First-principles data

Ba2TiO4 (No. 139); DFT-HSE06; computed band gap 3.3 eV
Na2SnO3 (No. 15); DFT-r2SCAN; ΔE_f -1.9 eV/atom [observed: Na2SnO3 (phase not stated): formation enthalpy = -276 kcal/mol (298 K)]
Sr3AlO4F (P4/nmm), (001) surface; band alignment in G0W0 (on r2SCAN's bands); G₀W₀ ionization energy (IE) of the lowest-energy facet 5.12 eV; depth of the G0W0 conduction band minimum below the vacuum level at the most stable surface -0.54 eV
Sc3C2 (No. 12), (10-1) facet; DFT-r2SCAN; work function φ 2.9 eV
K3Ni2IO9 (No. 194); r2SCAN+U; incompressibility 44 GPa
LiZn3InS5 (No. 1), (3-14) facet; r2SCAN+rVV10; specific surface energy 0.7 J m-2
TlHo2(AsO4)3 (No. 88), (001) facet; r2SCAN+rVV10 (remark: 4f levels left out); semilocal EA 5.73 eV; ionisation potential from a semi-local functional 8.10 eV
UPt2Si2 (No. 129); DFT-r2SCAN; ΔE_f -1.0 eV/atom